First-principles data

| compound | case | theory | remark | result |
|---|---|---|---|---|
| (101) surface of α-cristobalite SiO2 with 4.9 Q³ silanols/nm² | band of the Si-O stretch of O bonded to Hf and Si (one mode per cell) at the reacting site before the step O-Hf(C5H5)(OH)2* + H2O → O-Hf(OH)3* + CpH (earlier: HfCp(NMe2)3 binds at O-H and loses NMe2 as HNMe2, then H2O replaces the grafted group's NMe2 with OH, releasing HNMe2 (twice)), cell area 1.6 nm² | DFT (PBEsol) | not checked against measurements; rough, from few k-points | infrared intensity (per cell, summed over both in-plane directions) 40 km/mol |
| β-Si3N4(10-10) with 4.5 NH2 and 4.5 NH per nm² | band of the symmetric N-H stretch of hydrogen-bonded NH2 bonded to Si (one mode per cell) at the reacting site after the step N-H* + HfCl4 → N-HfCl3* + HCl, 1.3 nm² cell | DFT (PBEsol) | not checked against measurements; the product may have lower forms | infrared intensity (per cell, field normal to the surface) 1.4 km/mol |
| H-terminated Si(100)-(2×1) (one H per dimer atom) | band of the Si-H stretch of SiH bonded to three Si (2 modes per cell) at the reacting site after the step Si-H* + CoCp2 → Si-C5H5* + CoH(C5H5), cell area 1.2 nm² | r2SCAN+rVV10 | not checked against measurements; the product may have lower forms | infrared intensity (per cell, field normal to the surface) 24 km/mol |
| (-111) facet of monoclinic HfO2 hydroxylated to 2.3 terminal and 2.3 bridging OH sites per nm² | band of the Hf-O stretch of O bonded to Hf and Mo (mixed with the Mo-O stretch of O bonded to three Hf and Mo; the higher in wavenumber of 2 such; one mode per cell) at the reacting site after the step O-MoO2Cl* + H2O → O-MoO2(OH)* + HCl (earlier: MoO2Cl2 binds at O-H and loses Cl as HCl), cell area 1.3 nm² | DFT (PBEsol) | not checked against measurements; the product may have lower forms | infrared intensity (per cell, field normal to the surface) 57 km/mol |
| a-InGaZnO4 terminated by OH at an areal density of 6.9 nm⁻² | band of the O-H stretch of hydrogen-bonded OH bonded to Ga and In (one mode per cell) at the reacting site after the step O-SiH2(NEt2)* + H2O → O-SiH2(OH)* + HNEt2 (earlier: SiH2(NEt2)2 binds at O-H and loses NEt2 as HNEt2), cell area 1.2 nm² | rev-vdW-DF2 | not checked against measurements; one small patch, and a learned potential made the glass; the product may have lower forms | infrared intensity (per cell, field normal to the surface) 12 km/mol |
| hydroxylated bixbyite Y2O3(111), with 3.1 bridging OH per nm² | band of the rock of CH3 bonded to Si (mixed with the antisymmetric Si-C stretch of CH3 bonded to Si; the 2nd highest in wavenumber of 3 such; 2 modes per cell) at the reacting site after the step O-H* + SiMe3(NMe2) → O-SiMe3* + HNMe2, 1.9 nm² cell | DFT (PBEsol) | not checked against measurements; the product may have lower forms | infrared intensity (per cell, field normal to the surface) 6.6 km/mol |